Computed values

crystal & system & functional & remark & result \\
\hline
Sb_2 cluster supported on a MoSe$_2$ monolayer & lowest form found, unreacted with the surface & PBEsol & the same calculation in r2SCAN+rVV10 missed its lab check & energy gain per atom on clustering of isolated adatoms (positive if clustering is favourable) 1.52 eV; energy to remove one atom from the cluster as an isolated adatom 3.05 eV; binding energy per atom relative to free atoms (positive = bound) 1.85 eV \\
6-atom Co cluster on the bare AlN(10$\bar{1}$0) surface & lowest form found, unreacted with the surface & rev-vdW-DF2 & the same calculation in r2SCAN+rVV10 missed its lab check; a larger cell may hold a lower, longer shape & energy gain per atom on clustering of isolated adatoms (positive if clustering is favourable) 1.00 eV; energy to remove one atom from the cluster as an isolated adatom 1.05 eV; energy per atom relative to the bulk metal 1.36 eV; binding energy per atom relative to free atoms (positive = bound) 3.81 eV; energy required to break up into separate 4- and 2-atom clusters on the surface 2.04 eV; energy required to break up into separate 3- and 3-atom clusters on the surface 0.99 eV \\
a 4-atom Nb cluster on bare θ-TaN(0001), ending in Ta & lowest form found, unreacted with the surface & RPBE & the same calculation in r2SCAN+rVV10 missed its lab check & energy gain per atom on clustering of isolated adatoms (positive if clustering is favourable) 0.51 eV; energy to remove one atom from the cluster as an isolated adatom 0.73 eV; energy per atom relative to the bulk metal 0.28 eV; binding energy per atom relative to free atoms (positive = bound) 6.11 eV; energy required to break up into separate 2- and 2-atom clusters on the surface 0.31 eV \\
Nb6 cluster on Mo(110) & lowest form found, unreacted with the surface & RPBE & the same calculation in r2SCAN+rVV10 missed its lab check & energy gain per atom on clustering of isolated adatoms (positive if clustering is favourable) 0.55 eV; energy to remove one atom from the cluster as an isolated adatom 0.89 eV; energy per atom relative to the bulk metal 0.14 eV; binding energy per atom relative to free atoms (positive = bound) 6.24 eV; energy required to break up into separate 4- and 2-atom clusters on the surface 0.73 eV; energy required to break up into separate 3- and 3-atom clusters on the surface 0.96 eV \\
a 4-atom Al cluster on bare RuAl(110) & lowest form found, unreacted with the surface & r2SCAN+rVV10 & this method missed its lab check; a larger cell may hold a lower, longer shape; the program warned about an electronic state; the slab's magnetism may be an artefact & energy gain per atom on clustering of isolated adatoms (positive if clustering is favourable) -0.03 eV; energy to remove one atom from the cluster as an isolated adatom -0.25 eV; energy per atom relative to the bulk metal -0.77 eV; binding energy per atom relative to free atoms (positive = bound) 4.50 eV; energy required to break up into separate 2- and 2-atom clusters on the surface -0.26 eV \\
In_3 supported on CH$_3$-passivated Si(111), every top-layer Si atom capped by a single CH$_3$ & lowest form found, unreacted with the surface & PBEsol & the same calculation in r2SCAN+rVV10 missed its lab check & energy gain per atom on clustering of isolated adatoms (positive if clustering is favourable) 0.95 eV; energy to remove one atom from the cluster as an isolated adatom 1.53 eV; binding energy per atom relative to free atoms (positive = bound) 1.17 eV \\
a 2-atom Pt cluster on hydroxylated monoclinic HfO2(-111), with 2.3 terminal OH and 2.3 bridging OH per nm² & lowest form found, unreacted with the surface & HSE06+D3(BJ)//r2SCAN+rVV10 & the same calculation in r2SCAN+rVV10 missed its lab check; rests on an intact structure that is metastable against reacting with the surface & energy gain per atom on clustering of isolated adatoms (positive if clustering is favourable) -0.41 eV; energy to remove one atom from the cluster as an isolated adatom -0.81 eV; binding energy per atom relative to free atoms (positive = bound) 3.12 eV \\
Zn3 cluster on Rh(111) & lowest form found, unreacted with the surface & PBEsol & the same calculation in r2SCAN+rVV10 missed its lab check & energy gain per atom on clustering of isolated adatoms (positive if clustering is favourable) 0.10 eV; energy to remove one atom from the cluster as an isolated adatom 0.23 eV; energy per atom relative to the bulk metal -0.52 eV; binding energy per atom relative to free atoms (positive = bound) 2.10 eV \\